Calculated properties

r2SCAN+rVV10 run on vacuum-separated HfO2 (101) slab containing 8 cation planes and constructed from the non-centrosymmetric orthorhombic structure (space group Pca2_1), polar c axis, +1.5% in-plane biaxial strain, unpassivated (remark: this method missed its lab check; it may have no barrier to the lower form; only metastable) finished: relative change in interlayer spacing from the bulk value for cation layers 7 and 8 (layer 1 at the positive face of the polarisation) = -19.6 %
rev-vdW-DF2 run on CH3CHI adsorbed on Ru(0001) precovered with 1.3 hfac per nm², 1.59 nm² cell, hfac: hexafluoroacetylacetonate finished: shortest C-Ru distance (adsorbate C, surface Ru) = 2.09 Å, shortest I-Ru distance (adsorbate I, surface Ru) = 2.73 Å, maximum C-H bond length within the adsorbate = 1.11 Å, C–C bond length in the adsorbate = 1.51 Å, intramolecular C–I bond length of the adsorbed species = 2.29 Å
HSE06 run on 4H-SiC (P63mc), Mg on Si's site next to Mg on Si's site, 4H polytype, charge +1, spin 5/2, on the hexagonal site of Si and the quasi-cubic site of Si, about Cs symmetry, nucleus: C with 4 Si at 1.88 to 1.89 Å, 5.58 Å from the atom with the most spin, mean of 2 alike finished: smallest-magnitude principal component of the carbon-13 HFC tensor = 0.76 MHz, intermediate-magnitude principal value of the ¹³C hyperfine tensor = 1.50 MHz, largest-magnitude principal value of the ¹³C hyperfine tensor = 7.32 MHz, part of the ¹³C hyperfine constant a_iso due to core-electron spin polarization = -2.70 MHz
r2SCAN+rVV10 run on α-cristobalite SiO2(101) with 4.9 single silanols per nm², reaction Zn-O-H* + Ti(OMe)4 → Zn-O-Ti(OMe)3* + MeOH (next cycle's ligand exchange; following O-H* + ZnMe2 → O-ZnMe* + CH4 and then O-ZnMe* + H2O → O-Zn(OH)* + CH4; the grafted Zn is bonded to one O and one OH of the surface), 1.63 nm² cell finished: highest occupied level of the slab relative to the vacuum level after the reaction and removal of any gaseous product = -6.59 eV, post-reaction slab LUMO (vs. vacuum, any volatile product removed) = -2.16 eV, outward dipole moment change Δμ per cell after the reaction step, relative to the surface before it, excluding any gas-phase product = 0.81 e Å
r²SCAN run on CdTe (F-43m) with I on 3.12% of the Te sites (4.5×10²⁰ cm⁻³), periodic array of neutral dopants, at the undoped r2SCAN+rVV10 lattice, no spin-orbit coupling (remark: the same calculation in HSE06 missed its lab check) finished: calculated change in the gap between the host-like VBM and CBM on doping = 0.003 eV
r2SCAN+rVV10//rev-vdW-DF2 run on *Al(C2H5)F → *AlF + *C2H5 on the Al-terminated (10-11) facet of Ni2Al3 (remark: this method puts whole depositions too far uphill) finished: surface reaction energy ΔE, each adsorbate in its own cell = -0.26 eV
r2SCAN+rVV10 run on adsorbate-free amorphous Al2O3, etch step ClF3(g) → ClF2 (on 1 Al and 1 O) + F (on 1 Al) (ClF3 breaking its Cl-F bond), supercell cross-section 1.11 nm² (remark: one patch of a glass that a learned potential made) finished: zero-point energy correction to the adsorption energy prior to reaction = 0.04 eV
LAK on r2SCAN geometries run on amorphous In-Ga-O with In:Ga = 2:1, In atom (bonded to 6 O; to 5 O without the defect; 2.59 Å from the defect) at interstitial H (charge -1; as a hydroxyl; nearest metals Ga at 2.4 Å, In at 2.6 Å, Ga at 2.8 Å, In at 3.0 Å and In at 3.1 Å) (remark: such values missed their lab check, which had only other elements; a learned potential made the glass; metals trap two of the electrons, and in HSE06 such forms are almost never as stable as charge +1; the sign means little, as η is near 1) finished: indium-115 quadrupolar coupling C_Q = 171 MHz
r2SCAN on r2SCAN+rVV10 geometries run on (100)-oriented Si0.5Ge0.5 with a bare surface (tilted dimers, p(2×2) superstructure), intact adsorbed SiMe2(NMe2)2, areal coverage of 0.82 per square nanometer (remark: one random arrangement of the alloy; at best metastable, as a reacted form is lower) finished: vacuum-level shift upon adsorption (vs. the adsorbate-free surface) = -1.47 eV
PBEsol run on (Sr, Hf)-codoped w-AlN with Sr on 4.17% and Hf on 4.17% of cation sites, zero pressure, single Al44Sr2Hf2N48 SQS realization, uniform (no nucleation or domain walls) switching through the layered hexagonal structure (remark: not checked against measurements) finished: ferroelectric switching energy barrier = 200.1 meV per formula unit, total energy change on polarization reversal with the dopant configuration frozen = 11.7 meV per formula unit, Ps = ΔP/2 along the c axis = 127.3 μC/cm2
HISS run on interstitial F atom in the vicinity of the a-Al2O3/a-InGaZnO4 interface, 6.3 Å into the amorphous InGaZnO4 from interface 2, bonded to 2 In at charge +1, bonded to 2 In + 1 Zn at charge -1, Fermi level at the VBM of amorphous InGaZnO4, against F2 molecules (remark: one site in one model; not checked against measurements) finished: formation energy, charge state +1 = -3.61 eV, formation energy, charge state 0 = -1.03 eV
LAK on r2SCAN geometries run on non-crystalline In–Ga–Zn oxide with [In]:[Ga]:[Zn] = 1:4:1, O atom (bonded to 1 In and 2 Ga; 2.88 Å from the defect) at interstitial H (charge -1; as H on metal; nearest metals Zn at 1.7 Å, Zn at 1.7 Å, Ga at 2.6 Å, Ga at 3.1 Å and In at 3.3 Å) (remark: such values missed their lab check; a learned potential made the glass; usually not the lowest form at this charge) finished: ¹⁷O C_Q = 4.74 MHz
HSE06 on r2SCAN geometries run on amorphous In-Ga-O with In:Ga = 1:2, Ga atom (bonded to 4 O at 1.82 to 1.93 Å), sample 6, generated by quenching, no defect introduced (remark: such values missed their lab check; a learned potential made the glass) finished: ⁷¹Ga C_Q = 25.3 MHz
RPBE//rev-vdW-DF2 run on reaction Rh(EtCp)(chd)* → Rh(cyclo[C(CHCH3)CHCHCHCH])(chd)* + H* on Rh(211) precovered with 7.3 CO per nm², 1.78 nm² cell, chd: 1,3-cyclohexadiene finished: energy of the activated complex relative to the reactant in the gas phase = 2.07 eV
r²SCAN run on cubic Y2O3 (Ia-3), Ca on Y's site next to F on O's site, charge 0, on the Y site with 6 O at 2.28 Å, atom: O with 3 Y at 2.22 to 2.30 Å and 1 Ca at 2.35 Å, 2.3 Å from the defect finished: ground-state Bader charge of O = -1.46 e, change in O Bader charge relative to the perfect crystal = 0.01 e
r2SCAN on HSE06 geometries run on rutile stannic oxide, In_Sn, charge +1, spin 1, about C2v symmetry, nucleus: Sn with 6 O at 2.04 to 2.07 Å, 4.76 Å from the atom with the most spin, mean of 2 alike finished: local spin population from Voronoi analysis = -0.001 electrons
rev-vdW-DF2//r2SCAN+rVV10 run on otherwise clean InP(110) surface, reaction H2(g) + Cl* → H* + HCl(g) (exchange with a surface group; the molecule's H atom bonds to the surface group's Cl atom, and the rest of the molecule stays on the surface) at a surface In atom, neighbouring P atom carrying H, lateral cell area 1.47 nm² (remark: not checked against measurements) finished: net reaction energy including product desorption, from separated reactants to separated products = 1.19 eV
r2SCAN+rVV10 run on Pca2₁ HfO2 with 12.5% Ce on the cation sites, (111) film, biaxial strain ε = 0%, one Hf28Ce4O64 quasirandom cell, lowest-lying unconstrained +P to −P path found, 32 f.u. finished: volume per cation at the transition state = 34.20 Å³, calculated electronic band gap (at the transition state) = 2.43 eV
HSE06 ΔSCF on r2SCAN+rVV10 geometries run on Ge(100)-(2×1), with one H on each dimer atom, surface Ge atom (bonded to 3 Ge, and to C of the adsorbate; level with the adsorbate-free surface's top heavy atom) beside the adsorbed product of the step Ge-H* + AlMe2(OiPr) → Ge-Me* + AlHMe(OiPr), coverage 0.78 per nm² (remark: a 3p hole stands in for the 3d one; the product may have lower forms) finished: Ge 3d5/2 BE (vs. E_vac of the adsorbate-free surface, one-point calibration to experiment) = 33.84 eV, germanium 3d5/2 core-electron binding energy shift (ΔCEBE) from the same level in the substrate = 0.13 eV
r2SCAN+rVV10 with HSE06 band edges run on rhombohedral Bi2Te3 (R-3m), Zr on Bi's site (remark: a further charge may be stable; this method missed its lab check) finished: highest stable charge state = 1 e, lowest value of q among the stable charge states = 0.00 e
HISS run on magnesia (MgO) (Fm-3m), C_O, overall spin moment 1 μB when the defect charge is +5, 0 μB when it is +4 (remark: it has rearranged away from the named sites; one charge is never the lowest (negative U); an unsure charge correction) finished: mass-weighted structural difference ΔQ = (Σ mi ΔR_i²)^½ between charge states +5 and +4 = 1.40 amu^½ Å, maximum ionic displacement between the +5 and +4 charge states = 0.14 Å
r2SCAN on r2SCAN+rVV10 geometries run on distorted cubic TaN(100) without adsorbates, intact adsorbed SiHCl3, areal coverage of 0.65 per square nanometer (remark: the thin slab distorts; the surface is metastable, as it has a lower form; partly dissociated, with a bond stretched by over 18%; at best metastable, as a reacted form is lower) finished: Φ (with adsorbate) = 3.87 eV
r²SCAN run on lithium tantalate (LiTaO3) (R3c), LiNbO3 structure, (11-20) biaxial tension, equal in-plane strains, zero out-of-plane normal stress (remark: past the first instability in r2SCAN) finished: in-plane normal stress along [1-100] at maximum stress (tension positive) = 11.4 GPa, in-plane normal stress perpendicular to [1-100] at maximum stress (tension positive) = 22.7 GPa
harmonic transition-state theory on r2SCAN+rVV10//rev-vdW-DF2 run on dissociation of adsorbed N2O to adsorbed NO and N on Ir(111) with 3.1 preadsorbed acetylacetonate ligands per nm², 1.61 nm² cell, acac: acetylacetonate (remark: the same calculation in rev-vdW-DF2 missed its lab check on clean surfaces' barriers; the layer has a lower arrangement that the search missed; the barrier may be far too high, as the path may not begin at the reactant's lowest pose; the search may have missed a lower arrangement of the layer) finished: log10 of the reactive sticking probability at 300 °C, assuming no blocking by the layer = -2.9
HSE06 run on gallium on the aluminum site near the interface of a-Al2O3 on a-InGa3Zn2O8, 0.2 Å into the amorphous InGa3Zn2O8 from interface 1, at a site bonded to 5 O, Fermi level at the VBM of amorphous InGa3Zn2O8, against α-Ga and fcc Al (remark: one site in one model; a hybrid's energy for a metal is a doubtful reference; not checked against measurements) finished: formation energy, charge state 0 = 2.98 eV
transition-state theory on PBEsol with r2SCAN+rVV10's prefactor run on single Zr adatom on monolayer WS2 (remark: the same calculation in r2SCAN+rVV10 missed its lab check on barriers; a closer site of lower spin may have been missed; the adatom is metastable, as it's lower once it enters or rearranges the surface) finished: jump rate per path along the easiest diffusion direction at 25 °C = 18 s⁻¹, jump rate per path along the easiest diffusion direction at 100 °C = 4300 s⁻¹, jump rate per path along the easiest diffusion direction at 250 °C = 2.1e+06 s⁻¹, jump rate per path along the easiest diffusion direction at 400 °C = 6.7e+07 s⁻¹
BEEF-vdW on rev-vdW-DF2 geometries run on unmodified GaN (10-10) surface, ordered monolayer of the thiol C6H6S (R-SH → RS* + H*, R = phenyl, H* on a surface anion) (remark: not checked against measurements; a small difference, which magnifies errors) finished: reaction energy per additional molecule as coverage goes from 2.43 to 3.04 nm⁻² (negative if favourable) = -2.5 eV, reaction energy per additional molecule as coverage goes from 3.04 to 4.06 nm⁻² (negative if favourable) = -2.4 eV
r2SCAN-D4//ωB97X-D3(BJ) run on gaseous NbCl5(py), name: pentachloro(pyridine)niobium (remark: not checked against measurements) finished: VIE = 9.47 eV, adiabatic ionization energy = 9.22 eV, electron affinity (vertical) = 2.29 eV, EA_adiab = 2.64 eV, vertical detachment energy of the anion = 2.76 eV
r2SCAN+rVV10 run on N_Te + N_Te defect pair, side by side in one Te plane, in free-standing 1L 2H-MoTe2 (remark: a lower bound, as the guest's own compounds aren't counted; not checked against measurements) finished: formation energy at q = 0 under molybdenum-rich conditions with N2 gas as the nitrogen source = 0.78 eV, formation energy at q = 0 under tellurium-rich conditions with N2 gas as the nitrogen source = 1.44 eV
r²SCAN run on HZO (HfZrO4) (Pc), Al_Zr-Ta_Hf pair, polar orthorhombic phase, alternating Hf/Zr (001) layers, charge state -2 (remark: such values missed their lab check) finished: initial-state O 1s core-level binding energy shift relative to the pristine crystal for an atom 0.7 Å from the defect center = 0.07 eV, initial-state O 1s core-level binding energy shift relative to the pristine crystal for an atom 2.1 Å from the defect center = -0.46 eV, initial-state O 1s core-level binding energy shift relative to the pristine crystal for an atom 2.3 Å from the defect center = -0.20 eV, initial-state O 1s core-level binding energy shift relative to the pristine crystal for an atom 2.6 Å from the defect center = -0.32 eV, initial-state O 1s core-level binding energy shift relative to the pristine crystal for an atom 2.8 Å from the defect center = -0.63 eV, O 1s EB(defective) − EB(pristine), initial state only, single atom, 3rd highest value of 3 kinds of site at 3.0 Å from the defect centre = -0.82 eV
RPBE ΔSCF on r2SCAN+rVV10 geometries run on TiN(111), with a full layer of O in the places of the next N, and H on one O in three, C atom (in C4H12N, which has no bond to the surface; bonded to 2 H and 2 C; one of 2 alike) of reacted BuNH2 (turned into C4H12N (with H from the slab, with no bond to the surface)), coverage 1.08 per nm² (remark: not checked against measurements; an idealized termination; other products may be lower; the hole is probably overscreened in this small cell; a charge-transfer final state, so the main line may lie higher) finished: core-level C 1s binding-energy shift (relative to C bonded to 2 H and 2 C in gaseous BuNH2, a mean over 2 such atoms, after adding the adsorbate-free surface's work function) = -0.62 eV
PBEsol on HSE06 geometries run on wurtzite AlN (P63mc), B on Al's site next to B on Al's site, charge -1, spin 1/2, about C1 symmetry, nucleus: Al with 4 N at 1.88 to 1.93 Å, 2.47 Å from the atom with the most spin (remark: this charge is never the stable one; the isotropic part lacks core polarization) finished: ²⁷Al Fermi contact coupling A_iso = -1.64 MHz, ²⁷Al anisotropic hyperfine constant b (A∥ = a + 2b) = 5.66 MHz